Calculated properties

three-coordinated O vacancy next to the Sr dopant in HfO2 (Δμ(O) = −1 eV)
functional: VASP (PBEsol, Makov-Payne)
thermal ionization energy of the first trapped electron: 0.977 eV
E_binding: 1.79 eV